clean C54-TiSi2(001), surface Ti atom (bonded to 6 Si, and to N of the adsorbate; 0.1 Å below the adsorbate-free surface's top heavy atom) beside intact adsorbed N2, adsorption density 0.64 nm⁻²; r²SCAN ΔSCF on r²SCAN+rVV10 geometries (remark: its lab check passed, but had no case like this; the thin slab distorts; the surface is metastable, as it has a lower form; its calibration, in a metal, may not carry over; a bond of the surface opens); binding energy of the Ti 2p3/2 photoemission line (zero at the Fermi level, calibrated using one measured line) 453.80 eV
bare TiN(100), surface Ti atom (bonded to 5 N, and to N of the adsorbate; level with the adsorbate-free surface's top heavy atom; one of 2 alike) beside the adsorbed product of the step HfCp(NMe2)3 → Hf(C5H5)(NMe2)2* + NMe2*, coverage 0.86 per nm²; r²SCAN ΔSCF on r²SCAN+rVV10 geometries (remark: its lab check passed, but had no case like this; the program warned about the relaxation's electronic state; its calibration, in a metal, may not carry over; the product may have lower forms); binding energy of the Ti 2p3/2 photoemission line (zero at the Fermi level, calibrated using one measured line) 454.73 eV